DFT results

Within ωB97M-V//r²SCAN+rVV10 with a CCSD(T) cluster correction, the reaction SiH2CH3* + H* → SiH2* + CH4(g) (elimination from an adsorbed fragment; the group's CH3 leaves with the other site's H) at the two atoms of one dimer (Ge-SiH2CH3 and Ge-H) on otherwise H-covered Si(001)-2×1 (2.36 nm² cell) (remark: not checked against measurements; the path's product lies well above the lowest) is found to have a reaction energy (to the separated products) of 1.93 eV, a reaction energy (to the adsorbed products, before desorption) of 1.81 eV and a desorption energy of the gaseous product of 0.13 eV. Within r2SCAN, an In atom (bonded to 6 O; 2.73 Å from the defect) at interstitial H (charge +1; as a hydroxyl; nearest metals In at 2.7 Å, In at 2.7 Å, In at 2.7 Å, Ga at 3.0 Å and In at 3.3 Å) in amorphous ternary oxide containing indium and gallium in a mole ratio of 1 to 1 (remark: not checked against measurements; a learned potential made the glass; without the cell's charged background, about 0.2 eV higher per unit of positive charge; with the core hole its sign may differ) is found to have an initial-state In 1s binding-energy shift (relative to its element's mean in the defect-free film) of 0.03 eV and an initial-state In 1s binding-energy shift (relative to the same atom without the defect) of -0.19 eV. the elementary step SiClOH* + * → SiOH* + Cl* on tetragonal WSi2(112) with Si termination was studied in optB88-vdW//rev-vdW-DF2 (remark: not checked against measurements), where its reaction energy (each species adsorbed separately) equals -0.06 eV. cobalt-doped Hf0.5Zr0.5O2 in the polar Pca2_1 phase, Co on 6.25% of cation sites with compensating V_O on 3.12% of O sites (0 GPa, Hf15Zr15Co2O62 quasirandom supercell, single configuration, single domain, 1-axis on the long axis, 3-axis on the polarization vector as defined from cubic fluorite) was studied in r2SCAN (remark: not checked against measurements), where its elastic constant C11 equals 343 GPa, its elastic constant C22 equals 376 GPa, its elastic constant C33 equals 387 GPa, its elastic constant C23 equals 130 GPa, its elastic constant C13 equals 108 GPa and its elastic constant C12 equals 136 GPa. Within CCSD(T)//ωB97X-D3(BJ), MoF3⁺ formation from gas-phase MoF3Cl (e⁻ + MoF3Cl → MoF3⁺ + Cl + 2e⁻) (remark: not checked against measurements) is found to have a thermochemical threshold energy at 0 K of 12.77 eV. Within r²SCAN with spin–orbit coupling + Boltzmann transport with a constant relaxation time, La3Ru8B6 [Fmmm] (r2SCAN structure, axes a < b < c) (remark: the same calculation in r2SCAN missed its lab check on Hall coefficients for a constant mean free path; a component's sign depends on the scattering that is assumed) is found to have an ordinary weak-field Hall coefficient at 295 K (negative if electron-like) (field along a) of 1.28 ×10⁻¹⁰ m³/C, an ordinary weak-field Hall coefficient at 295 K (negative if electron-like) (field along b) of 2.50 ×10⁻¹⁰ m³/C, an ordinary weak-field Hall coefficient at 295 K (negative if electron-like) (field along c) of -1.73 ×10⁻¹⁰ m³/C and an ordinary weak-field Hall coefficient at 295 K (negative if electron-like) (averaged over directions) of 0.681 ×10⁻¹⁰ m³/C. Within rev-vdW-DF2, H at a subsurface interstitial site of the Co/Si-terminated CoSi(100) surface (1.3 H atoms/nm², lowest-energy site within 2.15 Å below the surface) is found to have a height of H above the clean surface's top atoms of -1.25 Å, a distance from H to the nearest Co of 1.59 Å and a Bader charge of H of -0.23 e. Within r²SCAN+rVV10, a 3-layer stack of GaSe in AbbA BccB CbbC stacking (stacking listed bottom to top, anions in uppercase) is found to have a lattice constant (fixed at the lone layer's) of 3.751 Å. The [1-10]-oriented step edge on the (110) face of MoSi2 (C11b structure, unreconstructed, one layer high, from the vicinal (2 2 -1) surface with terraces 15.6 Å wide, lowest-energy edge termination in PBEsol at midway chemical potentials, whose least coordinated atom is Si with 5 neighbours, with 1 more Si atom per period than the crystal and its terraces would have, for the Si atom with 7 neighbours within 3.13 Å) was studied in PBEsol, where its outward displacement from the bulk site (normal to the vicinal surface) equals -0.05 Å and its mean change in its bond lengths from the bulk equals -1.5 %. the aqueous cleavage of the In-P bond of In(OH)2(H2O)-PH2 (a cluster model of InP) by water (no further explicit waters, etchant at 1 mol/L, hydrolysis) was studied in ωB97M-V/C-PCM//B3LYP-D4 (remark: this method missed its lab check; a lower path may exist; the metal has fewer neighbors than in many solids, so may react far more easily than its film; the metal may hold too few waters; ωB97M-V's barriers on metals are below measured ones), where its Gibbs energy barrier at 25 °C (largest rise from the reactants or any minimum reached first) equals 136.0 kJ/mol and its log10 of the Eyring rate per bond in s⁻¹ (25 °C, in pure water) equals -11.0. Within r2SCAN, substitutional Li on the Hf site in monoclinic HfO2 [P21/c] (net charge -1 e) (remark: such values missed their lab check) is found to have an initial-state O 1s binding-energy shift from the perfect crystal (one atom 2.6 Å from the defect's centre) of -0.77 eV, an initial-state O 1s binding-energy shift from the perfect crystal (one atom 3.5 Å from the defect's centre, the lower in value of 2 sorts there) of -0.21 eV, an initial-state O 1s binding-energy shift from the perfect crystal (one atom 3.5 Å from the defect's centre, the higher in value of 2 sorts there) of -0.14 eV and an initial-state O 1s binding-energy shift from the perfect crystal (mean over 2 atoms 3.6 Å from the defect's centre) of -0.29 eV. Within ωB97M-V/SMD//B3LYP-D4, the aqueous cleavage of the Si-O bond of Si((CH2)3NH2)(OH)2-OSiH3 (a cluster model of a low-k film or a silane's monolayer) by HF2⁻ (3 extra explicit H2O, [etchant] = 1 M, associative pathway) (remark: this method missed its lab check) is found to have a Gibbs energy barrier at 25 °C (largest rise from the reactants or any minimum reached first) of 51.6 kJ/mol, a log10 of the Eyring rate per bond in s⁻¹ (25 °C, 1 mol/L of etchant) of 3.8 and a log10 of the second-order Eyring rate constant per bond in L mol⁻¹ s⁻¹ (25 °C, dilute limit) of 5.3. Substitutional Al on the Si site neighboring substitutional S on the O site in alpha-quartz SiO2 (net charge -1 e) was studied in r2SCAN (remark: such values missed their lab check), where its initial-state O 1s binding-energy shift from the perfect crystal (one atom 3.8 Å from the defect's centre, the higher in value of 2 sorts there) equals -0.83 eV and its initial-state O 1s binding-energy shift from the perfect crystal (one atom 3.9 Å from the defect's centre) equals -0.72 eV. TiSi2 [Fddd] (C54 structure, axes b < a < c, in tension along [001], other stresses relaxed) was studied in r2SCAN, where its distance between the Ti-Si neighbours that the load stretches most (at 0% tensile strain) equals 2.545 Å, its distance between the Ti-Si neighbours that the load stretches most (at 1% tensile strain) equals 2.562 Å, its distance between the Ti-Si neighbours that the load stretches most (at 2.5% tensile strain) equals 2.589 Å, its distance between the Ti-Si neighbours that the load stretches most (at 5% tensile strain) equals 2.634 Å and its distance between the Ti-Si neighbours that the load stretches most (at 7.5% tensile strain) equals 2.679 Å. Within scalar-relativistic LDA, an isolated pair of neutral Ag and Ir atoms (lowest electronic state found, classical scattering by the repulsive part of the potential, by centre-of-mass energy) (remark: not checked against measurements) is found to have a momentum-transfer cross section (at 100 eV) of 5.22 Å², a momentum-transfer cross section (at 300 eV) of 3.46 Å², a momentum-transfer cross section (at 1000 eV) of 2.04 Å² and a momentum-transfer cross section (at 3000 eV) of 1.16 Å². Within HSE06-D3//r²SCAN+rVV10, atomic N adsorbed on bare GaAs(110) (coverage 0.74 per nm²) (remark: the same calculation in r2SCAN+rVV10 missed its lab check; a bond of the surface opens) is found to have an adsorption energy (negative if bound) of -3.14 eV and an adsorption energy (against half a free N2 molecule) of 1.76 eV.